| crystal | symmetry | system | method | remark | result |
|---|---|---|---|---|---|
| monoclinic HfO2 | P21/c | B on Hf's site, charge +3, B relaxed off the site, like an interstitial beside a vacancy, no free-carrier scattering, 1e20 defects/cm³ | r2SCAN + T-matrix and Boltzmann transport | this method missed its lab check on dopants that give free carriers; the defect's scattering is probably a little low; the host's anharmonic force constants fit less well than usual | mode-averaged phonon-defect scattering rate at 1.5 THz with only the interatomic force constants (IFCs) perturbed 19 ns⁻¹; mode-averaged phonon-defect scattering rate at 2 THz with only the interatomic force constants (IFCs) perturbed 84 ns⁻¹; mode-averaged phonon-defect scattering rate at 3 THz with only the interatomic force constants (IFCs) perturbed 140 ns⁻¹; mode-averaged phonon-defect scattering rate at 4 THz with only the interatomic force constants (IFCs) perturbed 140 ns⁻¹; mode-averaged phonon-defect scattering rate at 6 THz with only the interatomic force constants (IFCs) perturbed 150 ns⁻¹; mode-averaged phonon-defect scattering rate at 8 THz with only the interatomic force constants (IFCs) perturbed 170 ns⁻¹ |
| rutile tin dioxide | - | Mg substitutional on Sn (Mg_Sn), q = -1, 1 unpaired spin, defect density 1e20 cm⁻³, without phonon-carrier scattering | r2SCAN + T-matrix and Boltzmann transport | this method missed its lab check on dopants that give free carriers; the defect's scattering is probably a little low; leaves out scattering by the defect's spin or reorientation; the change in the bonds probably reaches beyond the atoms calculated; sensitive to a small gap between the defect's levels | mode-averaged phonon-defect scattering rate at 1.5 THz with only the interatomic force constants (IFCs) perturbed 2.3 ns⁻¹; mode-averaged phonon-defect scattering rate at 2 THz with only the interatomic force constants (IFCs) perturbed 7.9 ns⁻¹; mode-averaged phonon-defect scattering rate at 3 THz with only the interatomic force constants (IFCs) perturbed 100 ns⁻¹; mode-averaged phonon-defect scattering rate at 4 THz with only the interatomic force constants (IFCs) perturbed 100 ns⁻¹; mode-averaged phonon-defect scattering rate at 6 THz with only the interatomic force constants (IFCs) perturbed 110 ns⁻¹; mode-averaged phonon-defect scattering rate at 8 THz with only the interatomic force constants (IFCs) perturbed 110 ns⁻¹ |
| beta-gallium oxide | - | As at an interstitial site (As_i), N_defect = 1e20 cm^-3, charge state +5, free-carrier scattering omitted | PBEsol (partly with r2SCAN force constants) + T-matrix and Boltzmann transport | the same calculation in r2SCAN missed its lab check on dopants that give free carriers; the defect's scattering is probably a little low; the longest shear waves are probably too slow | mode-averaged phonon-defect scattering rate at 1 THz with only the interatomic force constants (IFCs) perturbed 3.4 ns⁻¹ |
| rhombohedral indium gallium zinc oxide | R3m | W substitutional on Zn (W_Zn), modeled as ordered, q = +4 defects at 1E20/cm³, no phonon scattering by electrons or holes | PBEsol (partly with r2SCAN force constants) + T-matrix and Boltzmann transport | the same calculation in r2SCAN missed its lab check on dopants that give free carriers; the defect's scattering is probably a little low; the real, disordered material conducts heat much less well | mode-averaged phonon-defect scattering rate at 0.5 THz with only the interatomic force constants (IFCs) perturbed 0.079 ns⁻¹; mode-averaged phonon-defect scattering rate at 1 THz with only the interatomic force constants (IFCs) perturbed 1.6 ns⁻¹; mode-averaged phonon-defect scattering rate at 2 THz with only the interatomic force constants (IFCs) perturbed 100 ns⁻¹ |
| zincite (zinc oxide) | - | Pb substitutional on Zn (Pb_Zn), charge q = 0, n_def = 1×10²⁰ cm⁻³ | r2SCAN + T-matrix and Boltzmann transport | this method missed its lab check; the longest shear waves are probably too slow | mode-averaged phonon-defect scattering rate at 0.5 THz with only the interatomic force constants (IFCs) perturbed 0.088 ns⁻¹; mode-averaged phonon-defect scattering rate at 1 THz with only the interatomic force constants (IFCs) perturbed 1.8 ns⁻¹ |